First-principles data

Crystal & Symmetry & Theory & Remark & Energy relative to the ordered Pmn21 structure [meV atom⁻¹] \\
\hline
Sn2SSe & P21/m & DFT-r2SCAN & doubtful: it includes the strain energy of another functional's geometry & -0.009 \\